Computed values

r²SCAN + a Boltzmann size-effect model gives CoPtO2 (space group R-3m) ((0001) top surface, current in that plane and perpendicular to [11-20], single crystal with fully diffuse surfaces) (remark: not checked against measurements; its bulk resistivity comes from a calculation that missed its lab check) an electrical resistivity at T = 295 K for a square cross-section interconnect line with 5 nm width of 28.1 micro-ohm cm, an electrical resistivity at T = 295 K for a square cross-section interconnect line with 10 nm width of 15.1 micro-ohm cm and an electrical resistivity at T = 295 K for a square cross-section interconnect line with 20 nm width of 8.54 micro-ohm cm.
PBEsol + a Boltzmann size-effect model gives Ag2Ca (space group Imma) (no grain boundaries, completely diffuse surface scattering, orientation average) (remark: not checked against measurements; its bulk resistivity comes from a calculation that missed its lab check) an electrical resistivity at T = 295 K for a square cross-section interconnect line with 5 nm width of 38.9 micro-ohm cm, an electrical resistivity at T = 295 K for a square cross-section interconnect line with 10 nm width of 23.4 micro-ohm cm, an electrical resistivity at T = 295 K for a square cross-section interconnect line with 20 nm width of 15.4 micro-ohm cm and an electrical resistivity at T = 295 K for a square cross-section interconnect line with 50 nm width of 10.6 micro-ohm cm.
PBEsol + a Boltzmann size-effect model predicts that C14 YOs2 (space group P63/mmc) ((10-11) top surface, current in that plane and perpendicular to [-12-10], single crystal with fully diffuse surfaces) (remark: not checked against measurements; its bulk resistivity comes from a calculation that missed its lab check; the phonons aren't converged; the lattice has imaginary phonons at 295 K in one or more functionals; the mean free path is too short for Boltzmann transport to be reliable) has an electrical resistivity at T = 295 K for a square cross-section interconnect line with 5 nm width of 70.7 micro-ohm cm, an electrical resistivity at T = 295 K for a square cross-section interconnect line with 10 nm width of 63.1 micro-ohm cm and an electrical resistivity at T = 295 K for a square cross-section interconnect line with 20 nm width of 59.4 micro-ohm cm.
r²SCAN + a Boltzmann size-effect model gives InPd2 (space group Pnma) ((111) single crystal, in-plane transport perpendicular to [1-10], fully diffuse surface scattering (p = 0)) (remark: not checked against measurements; its bulk resistivity comes from a calculation that missed its lab check) an electrical resistivity at T = 295 K for a square cross-section interconnect line with 5 nm width of 27.6 micro-ohm cm, an electrical resistivity at T = 295 K for a square cross-section interconnect line with 10 nm width of 17.8 micro-ohm cm and an electrical resistivity at T = 295 K for a square cross-section interconnect line with 20 nm width of 12.9 micro-ohm cm.
PBEsol + a Boltzmann size-effect model gives InNi2Lu2 (space group Cmmm) (averaged over orientations, grain-boundary-free, specularity parameter 0, a shorter than b) (remark: not checked against measurements; its bulk resistivity comes from a calculation that missed its lab check) an electrical resistivity at T = 295 K for a square cross-section interconnect line with 5 nm width of 53.7 micro-ohm cm, an electrical resistivity at T = 295 K for a square cross-section interconnect line with 10 nm width of 35.7 micro-ohm cm, an electrical resistivity at T = 295 K for a square cross-section interconnect line with 20 nm width of 26.6 micro-ohm cm and an electrical resistivity at T = 295 K for a square cross-section interconnect line with 50 nm width of 21.5 micro-ohm cm.